Computed values

Calculations on Mo(CO)6 adsorbed on a full inhibitor layer of iodoethane (bound by EtI → C2H5* + I*; 1.7 per nm²), less one molecule per cell, on bare TiN(100) surface (1.78 nm² cell) with r²SCAN+rVV10 (remark: its electronic state is in doubt) yield a shortest distance from the molecule's O to the surface's Ti of 2.09 Å, a shortest distance from the molecule's C to the surface's Ti of 2.15 Å, a height of the precursor's Mo above the undisturbed layer's top heavy atom of 0.7 Å and a net Bader charge of the adsorbed molecule of -1.13 e.

With r²SCAN+rVV10, we obtain for tris(acetylacetonato)ruthenium adsorbed on bare C54-TiSi2(001) (1.57 nm² cell) (remark: crowded by its periodic images; the adsorbed molecule has a nearly broken bond; the slab has a lower form) a shortest distance from the molecule's O to the surface's Ti of 1.91 Å, a shortest distance from the molecule's Ru to the surface's Si of 2.34 Å, a shortest distance from the molecule's O to the surface's Si of 1.76 Å, an elongation of the molecule's most stretched Ru-O bond on adsorption of 116 % and a net Bader charge of the adsorbed molecule of -3.24 e.